Compound, Space group, Case, Theory, Remark, "Change in the work of rigid separation from the pure host value, per silicon atom [eV]", "Critical stress σc for rigid cleavage, estimated at the r²SCAN peak-stress opening [GPa]", "Relative shift of the maximum traction from the pure-crystal value, estimated at the opening of maximum traction in r2SCAN [%]"
cubic Cu, Fm-3m, "(111) cleavage with Si replacing Cu atoms at the fracture plane, Γ_Si = 4.52 nm⁻² (1 per 4 primitive 2D cells), cell charge q = 0, cleaved between atomic planes spaced by 2.06 Å", PBEsol on rescaled r2SCAN geometries, not checked against measurements, -0.42, 22.4, -5.6